Task: estimate the HSE06 on r²SCAN geometries result for an O atom (neighbours In at 2.11 Å (which has 6 O), In at 2.11 Å (5 O), In at 2.17 Å (6 O), In at 2.58 Å (4 O); 3.72 Å from the defect) at an O vacancy holding one H (charge -1; as H on metal; the missing O was bonded to 2 In and 2 Zn; nearest metals Zn at 1.9 Å, In at 2.2 Å, In at 2.3 Å, Zn at 2.3 Å and Zn at 3.0 Å) in In-Ga-Zn oxide (amorphous, 3:1:1 metal atomic ratio) (remark: such values missed their lab check; a learned potential made the glass; it may ionize in a larger cell; metals trap two of the electrons, and in HSE06 such forms are almost never as stable as charge +1).
Answer: quadrupole coupling C_Q of ¹⁷O -1.71 MHz and field-gradient asymmetry η 0.26

Q: What does r2SCAN give for an O atom (bonded to 3 Ga; 3.11 Å from the defect) at an O vacancy holding one H (charge -1; as H on metal; the missing O was bonded to 1 In and 2 Ga; nearest metals Ga at 1.3 Å, Ga at 2.0 Å, In at 2.2 Å, Ga at 3.5 Å and Ga at 3.6 Å) in non-crystalline In-Ga oxide of metal composition In:Ga = 1:5 (remark: such values missed their lab check; a learned potential made the glass; metals trap two of the electrons, and in HSE06 such forms are almost never as stable as charge +1)?
A: The quadrupole coupling C_Q of ¹⁷O is 5.41 MHz and the field-gradient asymmetry η is 0.51.

Q: What does LAK on r²SCAN geometries give for an O atom (bonded to 2 In and 2 Zn; 3.69 Å from the defect) at an O vacancy (charge 0; the missing O was bonded to 4 Zn; nearest metals Zn at 1.7 Å, Zn at 1.7 Å, Zn at 1.8 Å, Zn at 2.4 Å and Zn at 3.2 Å) in non-crystalline In-Zn oxide of metal composition In:Zn = 1:5 (remark: such values missed their lab check; a learned potential made the glass)?
A: The quadrupole coupling C_Q of ¹⁷O is 2.55 MHz.

Q: What does LAK on r²SCAN geometries give for an O atom (bonded to 2 In and 1 Ga; 2.67 Å from the defect) at interstitial H (charge -1; as a hydroxyl; nearest metals Ga at 2.5 Å, In at 2.6 Å, In at 2.7 Å, In at 3.0 Å and In at 3.2 Å) in amorphous In-Ga-Zn oxide (In:Ga:Zn = 2:3:1) (remark: such values missed their lab check; a learned potential made the glass; it may ionize in a larger cell; metals trap two of the electrons, and in HSE06 such forms are almost never as stable as charge +1)?
A: The quadrupole coupling C_Q of ¹⁷O is 4.24 MHz.

Q: What does r2SCAN give for an O atom (bonded to 3 Ga at 1.81 to 2.04 Å) in In-Ga-Zn oxide (amorphous, 1:4:1 metal atomic ratio) (quenched sample no. 7, free of defects) (remark: such values missed their lab check; a learned potential made the glass)?
A: The quadrupole coupling C_Q of ¹⁷O is -4.99 MHz and the field-gradient asymmetry η is 0.89.

Q: What does r2SCAN give for an O atom (bonded to 1 In and 3 Zn; 2.94 Å from the defect) at two interstitial H from a split H2 (charge 0; as one H on metal and a hydroxyl; the metals nearest to either H are Zn at 1.7 Å, Zn at 1.8 Å, Zn at 2.2 Å, In at 2.6 Å and In at 2.8 Å) in In-Ga-Zn oxide (amorphous, 2:1:3 metal atomic ratio) (remark: such values missed their lab check; a learned potential made the glass)?
A: The quadrupole coupling C_Q of ¹⁷O is -1.41 MHz and the field-gradient asymmetry η is 0.68.

Q: What does LAK on r²SCAN geometries give for an O atom (bonded to 3 In and 1 Zn; 3.84 Å from the defect) at an O vacancy holding one H (charge +1; as H on metal; the missing O was bonded to 3 In; nearest metals In at 2.1 Å, In at 2.2 Å, In at 2.9 Å, In at 3.7 Å and In at 3.7 Å) in amorphous In-Ga-Zn oxide (In:Ga:Zn = 4:1:1) (remark: such values missed their lab check; a learned potential made the glass)?
A: The quadrupole coupling C_Q of ¹⁷O is -1.22 MHz.

Task: estimate the r2SCAN result for an O atom (bonded to 4 In; 3.90 Å from the defect) at interstitial H (charge -1; as H on metal; nearest metals In at 1.8 Å, Zn at 2.2 Å, Zn at 2.5 Å, In at 2.7 Å and In at 3.0 Å) in non-crystalline In-Zn oxide of metal composition In:Zn = 2:1 (remark: such values missed their lab check; a learned potential made the glass; usually not the lowest form at this charge; includes a lasting rearrangement of the glass).
Answer: quadrupole coupling C_Q of ¹⁷O 1.83 MHz and field-gradient asymmetry η 0.89

Task: estimate the LAK on r²SCAN geometries result for an O atom (bonded to 2 In and 2 Zn; 3.05 Å from the defect) at an O vacancy holding one H (charge +1; as H on metal; the missing O was bonded to 1 In and 2 Zn; nearest metals Zn at 1.8 Å, In at 2.1 Å, Zn at 2.4 Å, Zn at 3.4 Å and Zn at 3.5 Å) in non-crystalline In-Zn oxide of metal composition In:Zn = 1:1 (remark: such values missed their lab check; a learned potential made the glass; the structure isn't a minimum in HSE06).
Answer: quadrupole coupling C_Q of ¹⁷O 1.42 MHz

Task: estimate the LAK on r²SCAN geometries result for an O atom (bonded to 2 In and 1 Ga; to 1 In and 2 Ga without the defect; 3.86 Å from the defect) at interstitial H (charge -1; as a hydroxyl; nearest metals Ga at 2.6 Å, In at 2.6 Å, In at 2.6 Å, Ga at 3.1 Å and In at 3.2 Å) in non-crystalline In-Ga oxide of metal composition In:Ga = 1:1 (remark: such values missed their lab check; a learned potential made the glass; it may ionize in a larger cell; metals trap two of the electrons, and in HSE06 such forms are almost never as stable as charge +1; includes a lasting rearrangement of the glass).
Answer: quadrupole coupling C_Q of ¹⁷O 5.36 MHz

Q: What does HSE06 on r²SCAN geometries give for an O atom (bonded to 1 In and 3 Zn; 3.87 Å from the defect) at two interstitial H from a split H2 (charge 0; as one H on metal and a hydroxyl; the metals nearest to either H are Zn at 1.6 Å, Zn at 1.7 Å, Zn at 2.5 Å, Zn at 2.5 Å and In at 2.7 Å) in non-crystalline In-Zn oxide of metal composition In:Zn = 1:3 (remark: such values missed their lab check; a learned potential made the glass; includes a lasting rearrangement of the glass)?
A: The quadrupole coupling C_Q of ¹⁷O is -1.45 MHz.

Task: estimate the HSE06 on r²SCAN geometries result for an O atom (bonded to 2 Ga and 1 Zn at 1.86 to 1.92 Å) in non-crystalline Ga-Zn oxide of metal composition Ga:Zn = 1:5 (quenched sample no. 7, free of defects) (remark: such values missed their lab check; a learned potential made the glass).
Answer: quadrupole coupling C_Q of ¹⁷O 6.35 MHz

Q: What does r2SCAN give for an O atom (bonded to 1 Ga and 2 Zn; 3.13 Å from the defect) at an O vacancy (charge +2; the missing O was bonded to 1 Ga and 3 Zn; nearest metals Zn at 2.0 Å, Zn at 2.0 Å, Ga at 2.2 Å, Zn at 2.8 Å and Ga at 3.0 Å) in In-Ga-Zn oxide (amorphous, 1:3:6 metal atomic ratio) (remark: such values missed their lab check; a learned potential made the glass; includes a lasting rearrangement of the glass; the sign means little, as η is near 1)?
A: The quadrupole coupling C_Q of ¹⁷O is -5.50 MHz and the field-gradient asymmetry η is 0.99.

Q: What does LAK on r²SCAN geometries give for an O atom (bonded to 3 In and 1 Zn; 3.97 Å from the defect) at an O vacancy with one H 3.7 Å away (charge -1; as H on metal; the missing O was bonded to 3 In; the metals nearest to the vacant site are In at 1.9 Å, In at 2.0 Å, In at 2.4 Å, In at 2.7 Å and Zn at 4.0 Å) in non-crystalline In-Zn oxide of metal composition In:Zn = 5:1 (remark: such values missed their lab check; a learned potential made the glass; the structure isn't a minimum in HSE06; it may ionize in a larger cell; metals trap two of the electrons, and in HSE06 such forms are almost never as stable as charge +1; the sign means little, as η is near 1)?
A: The quadrupole coupling C_Q of ¹⁷O is -1.57 MHz.

Q: What does HSE06 on r²SCAN geometries give for an O atom (bonded to 1 In and 2 Ga; 3.85 Å from the defect) at an O vacancy (charge +2; the missing O was bonded to 1 In and 2 Ga; nearest metals Ga at 1.7 Å, Ga at 2.0 Å, In at 2.5 Å, Ga at 3.0 Å and Ga at 3.0 Å) in non-crystalline In-Ga oxide of metal composition In:Ga = 1:2 (remark: such values missed their lab check; a learned potential made the glass)?
A: The quadrupole coupling C_Q of ¹⁷O is 5.63 MHz.

Task: estimate the r2SCAN result for an O atom (bonded to 1 Ga and 3 Zn; 2.61 Å from the defect) at interstitial H (charge +1; as a hydroxyl; nearest metals Zn at 2.4 Å, In at 2.7 Å, In at 2.7 Å, In at 2.8 Å and Zn at 2.9 Å) in amorphous In-Ga-Zn oxide (In:Ga:Zn = 2:1:2) (remark: such values missed their lab check; a learned potential made the glass; the sign means little, as η is near 1).
Answer: quadrupole coupling C_Q of ¹⁷O -1.96 MHz and field-gradient asymmetry η 0.98

Task: estimate the r2SCAN result for an O atom (bonded to 2 Ga and 1 Zn; 2.65 Å from the defect) at interstitial H (charge +1; as a hydroxyl; nearest metals Ga at 2.3 Å, Ga at 2.6 Å, Ga at 2.7 Å, Ga at 3.1 Å and Ga at 3.3 Å) in non-crystalline Ga-Zn oxide of metal composition Ga:Zn = 2:1 (remark: such values missed their lab check; a learned potential made the glass; includes a lasting rearrangement of the glass).
Answer: quadrupole coupling C_Q of ¹⁷O 5.35 MHz and field-gradient asymmetry η 0.62

Task: estimate the r2SCAN result for an O atom (bonded to 3 In; 3.05 Å from the defect) at an O vacancy (charge +2; the missing O was bonded to 2 In and 2 Ga; nearest metals Ga at 2.0 Å, Ga at 2.1 Å, In at 2.6 Å, In at 2.7 Å and In at 3.6 Å) in amorphous In-Ga oxide (In:Ga = 3:1) (remark: such values missed their lab check; a learned potential made the glass).
Answer: quadrupole coupling C_Q of ¹⁷O 4.29 MHz and field-gradient asymmetry η 0.15

Q: What does LAK on r²SCAN geometries give for an O atom (bonded to 1 Ga and 3 Zn; 3.63 Å from the defect) at interstitial H (charge +1; as a hydroxyl; nearest metals Ga at 2.4 Å, Zn at 2.4 Å, Ga at 2.7 Å, Ga at 2.7 Å and Zn at 2.9 Å) in non-crystalline Ga-Zn oxide of metal composition Ga:Zn = 1:1 (remark: such values missed their lab check; a learned potential made the glass; includes a lasting rearrangement of the glass)?
A: The quadrupole coupling C_Q of ¹⁷O is 2.92 MHz.

Task: estimate the LAK on r²SCAN geometries result for an O atom (bonded to 2 In and 1 Ga; 3.61 Å from the defect) at an O vacancy (charge +2; the missing O was bonded to 3 In; nearest metals In at 2.0 Å, In at 2.3 Å, In at 2.4 Å, Ga at 3.1 Å and Ga at 3.4 Å) in In-Ga-Zn oxide (amorphous, 3:2:1 metal atomic ratio) (remark: such values missed their lab check; a learned potential made the glass).
Answer: quadrupole coupling C_Q of ¹⁷O 5.10 MHz

Task: estimate the HSE06 on r²SCAN geometries result for an O atom (bonded to 2 In and 1 Ga at 1.83 to 2.20 Å) in non-crystalline In-Ga oxide of metal composition In:Ga = 2:1 (quenched sample no. 3, free of defects) (remark: such values missed their lab check; a learned potential made the glass; the sign means little, as η is near 1).
Answer: quadrupole coupling C_Q of ¹⁷O -4.59 MHz

Q: What does r2SCAN give for an O atom (bonded to 3 In and 1 Zn; 3.18 Å from the defect) at an O vacancy with one H 4.2 Å away (charge -1; as H on metal; the missing O was bonded to 2 In and 2 Zn; the metals nearest to the vacant site are In at 1.6 Å, Zn at 2.0 Å, Zn at 2.5 Å, In at 3.1 Å and Zn at 3.3 Å) in non-crystalline In-Zn oxide of metal composition In:Zn = 1:2 (remark: such values missed their lab check; a learned potential made the glass; it may ionize in a larger cell; metals trap two of the electrons, and in HSE06 such forms are almost never as stable as charge +1)?
A: The quadrupole coupling C_Q of ¹⁷O is 1.81 MHz and the field-gradient asymmetry η is 0.41.

Q: What does LAK on r²SCAN geometries give for an O atom (bonded to 4 Ga; 3.41 Å from the defect) at interstitial H (charge -1; as a hydroxyl; nearest metals Ga at 2.4 Å, Ga at 2.6 Å, Ga at 2.8 Å, Ga at 2.8 Å and Ga at 2.9 Å) in amorphous Ga2O3 (remark: such values missed their lab check; a learned potential made the glass; metals trap two of the electrons)?
A: The quadrupole coupling C_Q of ¹⁷O is 2.17 MHz.

Q: What does LAK on r²SCAN geometries give for an O atom (bonded to 3 Ga and 1 Zn; 2.43 Å from the defect) at an O vacancy holding one H (charge -1; as H on metal; the missing O was bonded to 2 In and 1 Zn; nearest metals In at 1.8 Å, In at 1.9 Å, Zn at 2.2 Å, Ga at 2.8 Å and Ga at 3.0 Å) in a-InGaZnO4 (remark: such values missed their lab check; a learned potential made the glass; the structure isn't a minimum in HSE06; it may ionize in a larger cell; metals trap two of the electrons, and in HSE06 such forms are almost never as stable as charge +1)?
A: The quadrupole coupling C_Q of ¹⁷O is 3.54 MHz.